Relaxed structures from a DFT study of the reaction O-SiH2(NHtBu)* + O3 → O-SiH(NHtBu)(OOOH)* (oxidant's insertion; following O-H* + SiH2(NHtBu)2 → O-SiH2(NHtBu)* + tBuNH2; the grafted Si is bonded to one O of the surface) on α-cristobalite SiO2(101) with 4.9 single silanols per nm²

They can include metastable forms and reference structures, such as a clean host or a free molecule. Learned potentials proposed many of the starting structures, and made any amorphous part.

A slab (C4H27NO67Si33), relaxed in r2SCAN+rVV10 with the first 40 atoms held:
132
Lattice="12.8567 0 0 -2.0524 12.6918 0 0 0 27.5" pbc="T T F"
H 7.08 2.814 6
H 3.353 5.987 6
H -0.375 9.16 6
H 8.755 12.333 6
H 1.73 0.184 6.474
H 10.859 3.357 6.474
H 7.132 6.53 6.474
H 3.405 9.703 6.474
O 5.86 1.102 7.332
O 2.133 4.275 7.332
O 11.262 7.448 7.332
O 7.535 10.621 7.332
Si 6.589 2.542 7.355
Si 2.862 5.715 7.355
Si -0.866 8.888 7.355
Si 8.264 12.061 7.355
Si 2.254 0.295 7.843
O 9.267 0.518 7.773
Si 11.383 3.467 7.843
O 5.539 3.691 7.773
Si 7.656 6.64 7.843
O 1.812 6.864 7.773
Si 3.929 9.813 7.843
O 10.941 10.037 7.773
O 0 2.816 7.898
O 9.129 5.989 7.898
O 5.402 9.162 7.898
O 1.675 12.335 7.898
Si 5.232 0.017 8.345
O 2.383 1.84 8.29
Si 1.505 3.19 8.345
O 11.512 5.013 8.29
Si 10.634 6.363 8.345
O 7.785 8.186 8.29
Si 6.907 9.536 8.345
O 4.058 11.358 8.29
O 7.806 2.577 8.414
O 4.078 5.75 8.414
O 0.351 8.923 8.414
O 9.481 12.096 8.414
Si 9.11 1.722 8.847
O 10.408 2.68 8.862
Si 5.378 4.892 8.85
O 6.679 5.849 8.863
Si 1.65 8.064 8.851
O 2.953 9.019 8.865
Si 10.776 11.237 8.851
O -0.774 12.189 8.865
O 5.23 0.626 9.844
O 1.536 3.842 9.817
O 10.675 7.014 9.818
O 6.913 10.169 9.831
O 8.948 1.152 10.348
O 5.201 4.306 10.346
O 1.458 7.47 10.341
O 10.537 10.664 10.341
O 0.148 2.129 11.232
O 9.203 5.357 11.21
Si 4.601 0.404 11.318
Si 0.887 3.569 11.262
Si 10.002 6.763 11.255
O 5.461 8.553 11.301
Si 6.275 9.954 11.294
O 1.742 11.695 11.334
O -0.164 4.747 11.606
O 8.988 7.967 11.595
O 3.617 1.638 11.673
O 5.294 11.18 11.654
Si 9.458 1.391 11.866
Si 5.701 4.535 11.869
Si 1.939 7.668 11.873
Si 11.074 10.832 11.859
O -0.321 10.175 11.989
O 10.919 0.762 12.117
O 7.169 3.914 12.117
O 3.411 7.043 12.108
O 9.583 2.961 12.225
O 5.827 6.108 12.211
O 2.064 9.227 12.261
O -1.632 12.391 12.261
O 5.789 0.425 12.418
Si 12.475 1.094 12.369
O 2.051 3.62 12.379
Si 8.712 4.311 12.351
O 11.157 6.753 12.389
Si 4.946 7.45 12.372
O 7.454 9.951 12.399
Si 1.19 10.589 12.392
Si -0.382 5.883 12.741
O 8.397 0.655 12.827
Si 3.38 2.792 12.787
O 0.894 6.872 12.822
Si 8.764 9.077 12.754
O 10.042 10.063 12.844
Si 5.097 12.327 12.779
O 4.655 3.79 12.851
O -0.15 1.778 13.832
O 8.926 4.998 13.817
O 5.095 8.04 13.888
O 1.288 11.161 13.893
H 0.744 1.704 14.193
O 3.013 2.182 14.242
H 9.832 4.959 14.156
O -0.725 5.173 14.169
H 5.998 8.21 14.187
O 8.42 8.339 14.165
O 4.984 11.653 14.236
H -0.351 4.298 14.322
H 8.73 7.433 14.272
H 1.959 10.718 14.478
H 3.714 1.878 14.831
O 6.338 2.178 14.806
H 3.738 9.38 14.83
H 2.186 7.586 15.297
H 0.888 8.788 15.357
N 3.274 10.028 15.468
Si 4.177 11.491 15.635
H 3.245 12.636 15.843
C 1.651 8.281 15.95
O 6.105 2.533 15.993
O 4.937 2.302 16.44
C 2.619 9.285 16.572
H 1.152 7.697 16.725
H 4.227 7.848 16.766
H 1.133 10.841 16.849
H 5.156 11.491 16.752
C 3.669 8.54 17.4
C 1.861 10.284 17.442
H 4.375 9.236 17.856
H 2.542 10.997 17.915
H 3.192 7.964 18.196
H 1.33 9.762 18.238

A slab (C4H27NO67Si33), relaxed in r2SCAN+rVV10 with the first 40 atoms held:
132
Lattice="12.8567 0 0 -2.0524 12.6918 0 0 0 27.5" pbc="T T F"
H 7.08 2.814 6
H 3.353 5.987 6
H -0.375 9.16 6
H 8.755 12.333 6
H 1.73 0.184 6.474
H 10.859 3.357 6.474
H 7.132 6.53 6.474
H 3.405 9.703 6.474
O 5.86 1.102 7.332
O 2.133 4.275 7.332
O 11.262 7.448 7.332
O 7.535 10.621 7.332
Si 6.589 2.542 7.355
Si 2.862 5.715 7.355
Si -0.866 8.888 7.355
Si 8.264 12.061 7.355
Si 2.254 0.295 7.843
O 9.267 0.518 7.773
Si 11.383 3.467 7.843
O 5.539 3.691 7.773
Si 7.656 6.64 7.843
O 1.812 6.864 7.773
Si 3.929 9.813 7.843
O 10.941 10.037 7.773
O 0 2.816 7.898
O 9.129 5.989 7.898
O 5.402 9.162 7.898
O 1.675 12.335 7.898
Si 5.232 0.017 8.345
O 2.383 1.84 8.29
Si 1.505 3.19 8.345
O 11.512 5.013 8.29
Si 10.634 6.363 8.345
O 7.785 8.186 8.29
Si 6.907 9.536 8.345
O 4.058 11.358 8.29
O 7.806 2.577 8.414
O 4.078 5.75 8.414
O 0.351 8.923 8.414
O 9.481 12.096 8.414
Si 9.109 1.722 8.848
Si 10.777 11.238 8.848
O 10.409 2.678 8.862
Si 5.377 4.892 8.857
O 6.68 5.847 8.863
Si 1.646 8.065 8.852
O 2.955 9.014 8.865
O -0.773 12.189 8.865
O 5.278 0.633 9.835
O 1.54 3.832 9.823
O 10.685 7.008 9.817
O 6.907 10.134 9.852
O 8.941 1.155 10.349
O 1.412 7.501 10.347
O 10.532 10.67 10.337
O 5.187 4.326 10.36
O 0.133 2.117 11.219
O 9.194 5.336 11.184
Si 9.999 6.74 11.243
O 1.788 11.628 11.231
Si 4.617 0.354 11.278
Si 0.89 3.549 11.267
O 5.482 8.497 11.345
Si 6.291 9.9 11.326
O 3.588 1.556 11.606
O -0.153 4.728 11.622
O 8.987 7.949 11.572
O 5.308 11.126 11.701
Si 9.439 1.388 11.872
Si 5.662 4.505 11.901
Si 1.905 7.667 11.879
Si 11.073 10.84 11.852
O 3.371 7.019 12.043
O -0.317 10.192 11.969
O 10.901 0.759 12.125
O 7.148 3.914 12.119
O 9.556 2.955 12.245
Si 8.691 4.313 12.342
O 5.75 6.062 12.324
O 2.038 9.216 12.322
O -1.643 12.396 12.267
O 5.769 0.379 12.417
Si 12.457 1.096 12.367
O 2.054 3.564 12.389
O 11.145 6.724 12.383
Si 4.886 7.425 12.41
O 7.464 9.886 12.442
Si 1.198 10.604 12.352
O 8.376 0.641 12.826
Si 3.363 2.68 12.751
O 4.637 3.673 12.839
Si -0.395 5.863 12.752
O 0.872 6.863 12.834
Si 8.805 9.034 12.761
O 10.051 10.061 12.833
Si 5.088 12.298 12.795
O -0.169 1.794 13.823
O 8.907 5.036 13.792
O 1.31 11.321 13.795
O 4.882 8.048 13.91
H 9.808 4.996 14.143
H 0.737 1.751 14.161
O 3.013 1.944 14.162
O -0.747 5.154 14.177
H 8.69 7.311 14.181
O 8.619 8.273 14.182
H 3.324 1.035 14.264
H -0.411 4.261 14.316
H 5.695 8.359 14.33
O 4.964 11.665 14.272
H 1.926 10.853 14.45
H 3.549 9.474 14.837
H 1.798 7.823 15.268
H 0.6 9.12 15.407
N 3.093 10.158 15.444
O 7.28 10.35 15.564
Si 4.09 11.562 15.645
H 5.285 0.069 15.809
O 6.44 9.46 15.914
C 1.344 8.54 15.957
O 7.685 11.129 16.457
C 2.409 9.451 16.563
H 3.885 7.874 16.693
H 0.832 7.976 16.739
H 5.051 11.498 16.778
H 1.068 11.125 16.897
C 3.418 8.613 17.348
C 1.762 10.499 17.463
H 4.205 9.238 17.774
H 2.514 11.144 17.929
H 2.924 8.08 18.162
H 1.208 10.012 18.266

A slab (C4H27NO67Si33), relaxed in r2SCAN+rVV10 with the first 40 atoms held:
132
Lattice="12.8567 0 0 -2.0524 12.6918 0 0 0 27.5" pbc="T T F"
H 7.08 2.814 6
H 3.353 5.987 6
H -0.375 9.16 6
H 8.755 12.333 6
H 1.73 0.184 6.474
H 10.859 3.357 6.474
H 7.132 6.53 6.474
H 3.405 9.703 6.474
O 5.86 1.102 7.332
O 2.133 4.275 7.332
O 11.262 7.448 7.332
O 7.535 10.621 7.332
Si 6.589 2.542 7.355
Si 2.862 5.715 7.355
Si -0.866 8.888 7.355
Si 8.264 12.061 7.355
Si 2.254 0.295 7.843
O 9.267 0.518 7.773
Si 11.383 3.467 7.843
O 5.539 3.691 7.773
Si 7.656 6.64 7.843
O 1.812 6.864 7.773
Si 3.929 9.813 7.843
O 10.941 10.037 7.773
O 0 2.816 7.898
O 9.129 5.989 7.898
O 5.402 9.162 7.898
O 1.675 12.335 7.898
Si 5.232 0.017 8.345
O 2.383 1.84 8.29
Si 1.505 3.19 8.345
O 11.512 5.013 8.29
Si 10.634 6.363 8.345
O 7.785 8.186 8.29
Si 6.907 9.536 8.345
O 4.058 11.358 8.29
O 7.806 2.577 8.414
O 4.078 5.75 8.414
O 0.351 8.923 8.414
O 9.481 12.096 8.414
Si 9.109 1.722 8.847
O 10.408 2.679 8.862
Si 5.377 4.891 8.854
O 6.679 5.848 8.864
Si 1.649 8.066 8.852
O 2.954 9.018 8.865
Si 10.776 11.237 8.852
O -0.774 12.189 8.865
O 5.268 0.633 9.836
O 1.537 3.832 9.823
O 10.669 7.011 9.819
O 6.901 10.162 9.835
O 8.942 1.15 10.346
O 10.537 10.669 10.344
O 5.191 4.309 10.35
O 1.446 7.496 10.351
O 0.123 2.131 11.23
O 9.177 5.359 11.203
Si 4.603 0.381 11.282
Si 0.88 3.562 11.267
Si 9.987 6.761 11.252
O 5.47 8.532 11.32
Si 6.268 9.944 11.301
O 1.755 11.664 11.255
O 3.587 1.597 11.6
O -0.159 4.75 11.609
O 8.979 7.971 11.592
O 5.277 11.166 11.662
Si 9.432 1.394 11.869
Si 5.668 4.512 11.886
Si 1.917 7.685 11.888
Si 11.061 10.843 11.866
O -0.327 10.201 12.006
O 10.892 0.765 12.134
O 7.146 3.912 12.127
O 3.388 7.061 12.115
O 9.558 2.964 12.225
Si 8.688 4.317 12.349
O 5.773 6.08 12.258
O 2.038 9.239 12.307
O -1.656 12.402 12.271
O 5.752 0.407 12.424
Si 12.447 1.104 12.374
O 2.042 3.589 12.393
O 11.14 6.743 12.387
Si 4.925 7.446 12.396
O 7.452 9.959 12.4
Si 1.191 10.621 12.37
Si 3.358 2.716 12.749
Si -0.396 5.881 12.745
O 8.36 0.659 12.821
O 4.628 3.716 12.838
O 0.872 6.881 12.829
Si 8.758 9.077 12.756
O 10.038 10.062 12.847
Si 5.072 12.316 12.784
O -0.174 1.798 13.833
O 8.912 5.012 13.809
O 1.328 11.308 13.825
O 5.057 8.053 13.904
H 0.733 1.755 14.167
O 3.012 1.982 14.162
H 9.816 4.968 14.152
O -0.739 5.166 14.169
H 5.954 8.217 14.223
O 8.416 8.337 14.165
O 4.956 11.65 14.241
H 3.368 1.095 14.296
H -0.39 4.278 14.309
H 8.71 7.425 14.267
H 1.951 10.829 14.456
H 3.617 9.418 14.834
H 1.86 7.756 15.25
H 0.663 9.054 15.387
N 3.155 10.094 15.445
Si 4.154 11.498 15.649
C 1.405 8.472 15.938
H 3.303 12.683 15.897
C 2.47 9.377 16.555
H 3.962 7.81 16.666
H 0.89 7.906 16.717
H 5.163 11.362 16.735
H 1.127 11.042 16.914
C 3.48 8.53 17.331
C 1.825 10.412 17.47
H 4.25 9.157 17.783
H 2.577 11.052 17.941
H 2.98 7.975 18.128
H 1.274 9.912 18.268
O 6.549 0.306 18.648
O 5.378 11.119 19.243
O 5.43 12.383 19.242

A slab (C4H27NO67Si33), relaxed in r2SCAN+rVV10 with the first 40 atoms held:
132
Lattice="12.8567 0 0 -2.0524 12.6918 0 0 0 27.5" pbc="T T F"
H 7.08 2.814 6
H 3.353 5.987 6
H -0.375 9.16 6
H 8.755 12.333 6
H 1.73 0.184 6.474
H 10.859 3.357 6.474
H 7.132 6.53 6.474
H 3.405 9.703 6.474
O 5.86 1.102 7.332
O 2.133 4.275 7.332
O 11.262 7.448 7.332
O 7.535 10.621 7.332
Si 6.589 2.542 7.355
Si 2.862 5.715 7.355
Si -0.866 8.888 7.355
Si 8.264 12.061 7.355
Si 2.254 0.294 7.843
O 9.266 0.518 7.774
Si 11.383 3.467 7.843
O 5.539 3.691 7.774
Si 7.656 6.64 7.843
O 1.812 6.864 7.774
Si 3.929 9.813 7.843
O 10.942 10.037 7.774
O 0 2.816 7.898
O 9.129 5.989 7.898
O 5.402 9.162 7.898
O 1.675 12.335 7.898
Si 5.232 0.017 8.345
O 2.383 1.84 8.29
Si 1.505 3.19 8.345
O 11.512 5.013 8.29
Si 10.634 6.363 8.345
O 7.785 8.186 8.29
Si 6.907 9.536 8.345
O 4.058 11.358 8.29
O 7.806 2.577 8.414
O 4.078 5.75 8.414
O 0.351 8.923 8.414
O 9.48 12.096 8.414
Si 9.109 1.722 8.848
Si 1.645 8.065 8.85
Si 10.777 11.238 8.849
O 10.409 2.678 8.862
Si 5.377 4.892 8.856
O 6.68 5.848 8.864
O 2.955 9.013 8.867
O -0.774 12.189 8.865
O 5.276 0.633 9.836
O 1.546 3.834 9.822
O 10.688 7.011 9.816
O 6.899 10.133 9.852
O 1.399 7.494 10.339
O 10.539 10.669 10.34
O 8.946 1.157 10.351
O 5.191 4.323 10.359
O 0.155 2.109 11.218
O 9.204 5.339 11.184
Si 10.011 6.743 11.246
Si 4.63 0.356 11.286
Si 0.901 3.545 11.266
Si 6.3 9.909 11.336
O 1.81 11.626 11.253
O 5.49 8.506 11.37
O 3.596 1.554 11.619
O -0.149 4.717 11.622
O 8.998 7.947 11.585
O 5.319 11.136 11.717
Si 9.454 1.392 11.87
Si 5.677 4.5 11.895
Si 1.915 7.652 11.862
Si 11.09 10.833 11.853
O 3.385 7.003 11.991
O -0.297 10.187 11.962
O 10.916 0.76 12.117
O 7.163 3.907 12.11
O 9.577 2.96 12.243
Si 8.703 4.312 12.337
O 5.771 6.058 12.319
O 2.057 9.198 12.309
O -1.629 12.389 12.271
O 5.788 0.397 12.418
Si 12.473 1.089 12.365
O 2.067 3.569 12.387
O 11.161 6.721 12.382
Si 4.889 7.409 12.401
O 7.493 9.91 12.428
Si 1.218 10.586 12.358
O 8.394 0.654 12.829
Si 3.374 2.687 12.754
O 4.652 3.675 12.839
Si -0.382 5.856 12.75
O 0.893 6.847 12.829
Si 8.815 9.045 12.763
O 10.079 10.049 12.84
Si 5.104 12.313 12.806
O -0.154 1.789 13.821
O 8.91 5.037 13.789
O 1.327 11.268 13.817
O 4.857 7.999 13.915
H 9.809 4.994 14.145
H 0.753 1.748 14.157
O 3.018 1.971 14.174
O -0.731 5.148 14.177
H 8.697 7.313 14.159
O 8.612 8.275 14.182
H 3.377 1.087 14.32
H -0.399 4.253 14.311
O 4.973 11.702 14.287
H 5.65 7.965 14.468
H 1.958 10.802 14.452
H 3.648 9.463 14.825
H 2.055 7.687 15.274
H 0.768 8.9 15.348
N 3.168 10.12 15.444
Si 4.101 11.567 15.651
H 5.24 0.035 15.802
C 1.532 8.383 15.934
O 6.803 9.776 15.857
O 6.72 7.65 16.202
O 7.138 8.794 16.568
C 2.512 9.378 16.551
H 1.033 7.802 16.711
H 4.097 7.915 16.739
H 1.037 10.941 16.837
H 5.027 11.544 16.811
C 3.559 8.623 17.374
C 1.767 10.382 17.426
H 4.281 9.314 17.817
H 2.455 11.093 17.893
H 3.088 8.06 18.182
H 1.239 9.864 18.228

A slab (C4H27NO67Si33), relaxed in r2SCAN+rVV10 with the first 40 atoms held:
132
Lattice="12.8567 0 0 -2.0524 12.6918 0 0 0 27.5" pbc="T T F"
H 7.08 2.814 6
H 3.353 5.987 6
H -0.375 9.16 6
H 8.755 12.333 6
H 1.73 0.184 6.474
H 10.859 3.357 6.474
H 7.132 6.53 6.474
H 3.405 9.703 6.474
O 5.86 1.102 7.332
O 2.133 4.275 7.332
O 11.262 7.448 7.332
O 7.535 10.621 7.332
Si 6.589 2.542 7.355
Si 2.862 5.715 7.355
Si -0.866 8.888 7.355
Si 8.264 12.061 7.355
Si 2.254 0.295 7.843
O 9.267 0.518 7.773
Si 11.383 3.467 7.843
O 5.539 3.691 7.773
Si 7.656 6.64 7.843
O 1.812 6.864 7.773
Si 3.929 9.813 7.843
O 10.941 10.037 7.773
O 0 2.816 7.898
O 9.129 5.989 7.898
O 5.402 9.162 7.898
O 1.675 12.335 7.898
Si 5.232 0.017 8.345
O 2.383 1.84 8.29
Si 1.505 3.19 8.345
O 11.512 5.013 8.29
Si 10.634 6.363 8.345
O 7.785 8.186 8.29
Si 6.907 9.536 8.345
O 4.058 11.358 8.29
O 7.806 2.577 8.414
O 4.078 5.75 8.414
O 0.351 8.923 8.414
O 9.481 12.096 8.414
Si 9.109 1.722 8.847
O 10.408 2.68 8.862
Si 5.378 4.892 8.851
O 6.679 5.849 8.863
Si 1.649 8.064 8.85
O 2.953 9.019 8.865
Si 10.776 11.237 8.851
O -0.774 12.189 8.865
O 5.233 0.628 9.844
O 1.537 3.84 9.817
O 10.675 7.013 9.818
O 6.914 10.169 9.831
O 8.948 1.152 10.348
O 5.201 4.306 10.347
O 1.456 7.471 10.341
O 10.535 10.664 10.341
O 0.147 2.127 11.231
O 9.204 5.354 11.21
Si 4.602 0.403 11.316
Si 0.887 3.566 11.262
Si 10.003 6.761 11.255
O 5.465 8.551 11.302
Si 6.278 9.952 11.295
O 1.744 11.692 11.324
O -0.164 4.746 11.605
O 8.988 7.964 11.597
O 3.616 1.635 11.672
O 5.295 11.177 11.655
Si 9.457 1.39 11.867
Si 5.701 4.535 11.87
Si 1.939 7.668 11.873
Si 11.074 10.831 11.858
O -0.32 10.174 11.983
O 10.918 0.76 12.118
O 7.168 3.914 12.119
O 3.411 7.044 12.105
O 9.582 2.959 12.228
O 5.826 6.107 12.215
O 2.064 9.227 12.263
O -1.634 12.389 12.262
O 5.787 0.421 12.419
Si 12.474 1.092 12.369
O 2.05 3.617 12.38
Si 8.712 4.31 12.352
O 11.158 6.751 12.388
Si 4.946 7.45 12.373
O 7.458 9.952 12.398
Si 1.191 10.59 12.386
Si -0.381 5.881 12.741
O 8.395 0.653 12.827
Si 3.38 2.789 12.786
O 0.896 6.87 12.822
Si 8.766 9.075 12.755
O 10.047 10.058 12.845
Si 5.096 12.324 12.78
O 4.654 3.787 12.85
O -0.15 1.777 13.831
O 8.928 4.999 13.817
O 5.089 8.042 13.888
O 1.287 11.173 13.883
H 0.745 1.705 14.191
O 3.013 2.178 14.242
H 9.834 4.96 14.156
O -0.723 5.17 14.168
H 5.99 8.214 14.191
O 8.42 8.338 14.166
O 4.982 11.648 14.236
H -0.353 4.293 14.318
H 8.725 7.43 14.271
H 1.954 10.73 14.474
H 3.714 1.872 14.83
O 6.339 2.184 14.819
H 3.713 9.381 14.827
H 2.104 7.624 15.281
H 0.833 8.853 15.372
N 3.256 10.035 15.464
Si 4.179 11.484 15.637
C 1.594 8.322 15.948
H 3.26 12.637 15.856
O 6.104 2.523 16.01
O 4.936 2.283 16.453
C 2.592 9.299 16.568
H 1.094 7.741 16.725
H 4.167 7.821 16.738
H 5.163 11.464 16.749
H 1.145 10.887 16.87
C 3.632 8.523 17.381
C 1.866 10.309 17.452
H 4.359 9.2 17.833
H 2.568 11.003 17.924
H 3.15 7.956 18.18
H 1.331 9.793 18.25

A slab (C4H27NO67Si33), relaxed in r2SCAN+rVV10 with the first 40 atoms held:
132
Lattice="12.8567 0 0 -2.0524 12.6918 0 0 0 27.5" pbc="T T F"
H 7.08 2.814 6
H 3.353 5.987 6
H -0.375 9.16 6
H 8.755 12.333 6
H 1.73 0.184 6.474
H 10.859 3.357 6.474
H 7.132 6.53 6.474
H 3.405 9.703 6.474
O 5.86 1.102 7.332
O 2.133 4.275 7.332
O 11.262 7.448 7.332
O 7.535 10.621 7.332
Si 6.589 2.542 7.355
Si 2.862 5.715 7.355
Si -0.866 8.888 7.355
Si 8.264 12.061 7.355
Si 2.254 0.295 7.843
O 9.267 0.518 7.773
Si 11.383 3.467 7.843
O 5.539 3.691 7.773
Si 7.656 6.64 7.843
O 1.812 6.864 7.773
Si 3.929 9.813 7.843
O 10.941 10.037 7.773
O 0 2.816 7.898
O 9.129 5.989 7.898
O 5.402 9.162 7.898
O 1.675 12.335 7.898
Si 5.232 0.017 8.345
O 2.383 1.84 8.29
Si 1.505 3.19 8.345
O 11.512 5.013 8.29
Si 10.634 6.363 8.345
O 7.785 8.186 8.29
Si 6.907 9.536 8.345
O 4.058 11.358 8.29
O 7.806 2.577 8.414
O 4.078 5.75 8.414
O 0.351 8.923 8.414
O 9.481 12.096 8.414
Si 9.11 1.724 8.847
Si 1.642 8.062 8.847
O 10.409 2.679 8.862
Si 5.378 4.894 8.857
O 6.681 5.848 8.862
O 2.952 9.012 8.867
Si 10.78 11.238 8.85
O -0.774 12.192 8.864
O 1.538 3.838 9.818
O 10.671 7.014 9.817
O 6.939 10.139 9.846
O 5.251 0.612 9.852
O 1.361 7.467 10.319
O 10.575 10.666 10.346
O 8.945 1.161 10.35
O 5.201 4.337 10.364
O 0.116 2.13 11.21
O 9.197 5.353 11.208
Si 4.603 0.358 11.31
Si 0.875 3.56 11.254
Si 10.004 6.756 11.254
O 5.468 8.507 11.295
Si 6.285 9.898 11.3
O 1.753 11.642 11.293
O -0.173 4.738 11.599
O 8.991 7.963 11.6
O 5.311 11.143 11.633
O 3.615 1.585 11.666
Si 1.913 7.619 11.83
Si 9.433 1.4 11.874
Si 5.666 4.553 11.904
O 3.378 6.96 11.899
Si 11.078 10.858 11.873
O 10.894 0.773 12.144
O 7.143 3.942 12.147
O -0.323 10.202 12.078
O 2.058 9.178 12.231
O 9.543 2.965 12.254
O 5.766 6.109 12.318
O -1.642 12.419 12.262
Si 12.453 1.115 12.368
O 2.035 3.583 12.377
Si 8.689 4.33 12.363
O 11.161 6.748 12.382
Si 4.849 7.447 12.366
O 7.431 9.883 12.449
Si 1.222 10.551 12.376
O 5.757 0.329 12.452
Si -0.389 5.866 12.742
O 8.36 0.648 12.815
Si 3.36 2.744 12.772
O 4.627 3.744 12.844
O 0.898 6.84 12.826
Si 8.793 9.062 12.771
O 10.019 10.108 12.835
Si 5.098 12.27 12.771
O -0.159 1.816 13.821
O 8.918 5.044 13.816
O 4.706 8.08 13.827
O 1.379 11.153 13.878
H 9.828 5.022 14.145
H 0.75 1.773 14.153
O 2.973 2.095 14.212
O -0.753 5.144 14.158
H 8.638 7.356 14.202
O 8.636 8.322 14.213
O 5.003 11.589 14.24
H -0.411 4.252 14.293
H 5.342 8.633 14.345
H 2.22 11.006 14.319
H 3.558 1.421 14.584
H 7.473 11.631 14.875
O 6.114 2.017 14.968
H 7.127 9.109 15.442
Si 6.148 11.2 15.369
N 6.215 9.502 15.67
O 4.834 0.512 15.843
O 5.911 1.191 15.894
H 5.345 6.942 15.874
H 3.64 8.791 16.062
H 5.753 11.945 16.586
H 6.924 7.11 16.664
C 5.858 7.338 16.75
C 5.644 8.845 16.884
C 4.153 9.165 16.949
H 3.983 10.243 17.028
H 5.478 6.827 17.636
H 3.707 8.701 17.83
H 7.426 9.142 18.083
C 6.354 9.338 18.148
H 6.207 10.41 18.293
H 5.966 8.822 19.029

A slab (C4H27NO67Si33), relaxed in r2SCAN+rVV10 with the first 40 atoms held:
132
Lattice="12.8567 0 0 -2.0524 12.6918 0 0 0 27.5" pbc="T T F"
H 7.08 2.814 6
H 3.353 5.987 6
H -0.375 9.16 6
H 8.755 12.333 6
H 1.73 0.184 6.474
H 10.859 3.357 6.474
H 7.132 6.53 6.474
H 3.405 9.703 6.474
O 5.86 1.102 7.332
O 2.133 4.275 7.332
O 11.262 7.448 7.332
O 7.535 10.621 7.332
Si 6.589 2.542 7.355
Si 2.862 5.715 7.355
Si -0.866 8.888 7.355
Si 8.264 12.061 7.355
Si 2.254 0.295 7.843
O 9.267 0.518 7.773
Si 11.383 3.467 7.843
O 5.539 3.691 7.773
Si 7.656 6.64 7.843
O 1.812 6.864 7.773
Si 3.929 9.813 7.843
O 10.941 10.037 7.773
O 0 2.816 7.898
O 9.129 5.989 7.898
O 5.402 9.162 7.898
O 1.675 12.335 7.898
Si 5.232 0.017 8.345
O 2.383 1.84 8.29
Si 1.505 3.19 8.345
O 11.512 5.013 8.29
Si 10.634 6.363 8.345
O 7.785 8.186 8.29
Si 6.907 9.536 8.345
O 4.058 11.358 8.29
O 7.806 2.577 8.414
O 4.078 5.75 8.414
O 0.351 8.923 8.414
O 9.481 12.096 8.414
Si 9.109 1.722 8.848
Si 10.773 11.238 8.848
O 10.409 2.678 8.862
Si 5.378 4.89 8.853
O 6.678 5.848 8.864
Si 1.65 8.067 8.857
O 2.954 9.02 8.864
O -0.773 12.185 8.867
O 5.265 0.634 9.834
O 1.541 3.823 9.827
O 10.676 7.012 9.818
O 6.905 10.166 9.832
O 8.942 1.154 10.349
O 5.193 4.296 10.346
O 10.5 10.674 10.336
O 1.465 7.518 10.368
O 0.142 2.1 11.227
O 9.202 5.334 11.19
Si 4.617 0.387 11.287
Si 0.895 3.535 11.272
Si 10 6.741 11.251
O 5.478 8.533 11.312
Si 6.277 9.943 11.3
O 1.769 11.666 11.279
O 3.596 1.596 11.613
O -0.146 4.72 11.624
O 8.982 7.941 11.597
O 5.289 11.161 11.671
Si 11.052 10.817 11.848
Si 9.443 1.382 11.871
Si 5.683 4.506 11.876
Si 1.923 7.694 11.913
O -0.335 10.163 11.915
O 10.905 0.744 12.116
O 7.161 3.904 12.113
O 3.4 7.089 12.149
O 9.574 2.949 12.241
O 5.786 6.077 12.229
Si 8.704 4.303 12.344
O -1.644 12.369 12.285
O 5.772 0.406 12.414
Si 12.458 1.077 12.369
O 2.049 3.546 12.404
O 11.156 6.725 12.381
Si 4.951 7.446 12.394
O 2.012 9.246 12.366
O 7.468 9.947 12.393
Si 1.154 10.614 12.352
Si -0.383 5.861 12.749
O 8.382 0.642 12.826
Si 3.389 2.71 12.775
O 4.644 3.727 12.844
O 0.884 6.861 12.833
Si 8.762 9.053 12.754
O 10.052 10.027 12.844
Si 5.084 12.313 12.794
O -0.175 1.772 13.829
O 8.923 5.024 13.794
O 1.193 11.255 13.841
O 5.144 8.029 13.905
H 1.035 12.201 13.948
H 0.721 1.726 14.187
O 3.078 1.943 14.17
H 9.819 4.962 14.152
O -0.729 5.155 14.177
H 6.056 8.175 14.194
O 8.405 8.315 14.161
O 4.953 11.645 14.249
H -0.388 4.265 14.317
H 8.704 7.404 14.265
H 3.703 1.97 14.927
O 6.207 1.931 15.021
H 3.977 9.295 14.991
H 2.314 7.603 15.287
H 1.132 8.924 15.259
H 2.873 12.477 15.528
Si 4.045 11.559 15.596
N 3.594 9.912 15.705
C 1.771 8.322 15.906
O 5.86 2.1 16.236
O 4.588 1.998 16.47
H 1.144 7.763 16.603
C 2.749 9.219 16.671
H 4.846 11.992 16.771
H 1.332 10.843 16.872
H 4.21 7.64 16.971
C 1.988 10.244 17.506
C 3.643 8.353 17.573
H 2.673 10.911 18.037
H 4.348 8.977 18.125
H 3.032 7.796 18.285
H 1.377 9.739 18.253
